With DFT-PBEsol, we obtain for Sr2In6Ge (P-3m1, no. 164) a formation energy of -0.32 eV per atom.

Calculations on PtW2Te3Se3 (R3) with r²SCAN+rVV10 yield a formation energy of -0.05 eV per atom.

With DFT-r2SCAN, we obtain for La3Ag3Sb4 (I-43d, no. 220) a formation energy of -0.91 eV per atom.

Calculations on Ga6C3N2 (R-3m, no. 166) with MACE-MPA-0 (machine-learned potential) yield a formation energy of 0.18 eV per atom.